Computed values

Crystal  Space group  Functional  Result
Cs2PbV3F12  C2/m  r2SCAN+U shifted to the HSE06 gap  n(589 nm) at 53° from c 1.12; real part of the refractive index for E ∥ b at 589 nm 1.44; refractive index for 589 nm light polarised at an angle of 16° to the a-axis 1.63
YSc2ZrN4  R3m  r²SCAN  Fermi-level DOS projected onto Y 4d orbitals (per eV per Y atom) 0.21; Fermi-level DOS projected onto Sc 3d orbitals (per eV per Sc atom) 0.17; Fermi-level DOS projected onto Zr 4d orbitals (per eV per Zr atom) 0.40; Fermi-level DOS projected onto N 2p orbitals (per eV per N atom) 0.055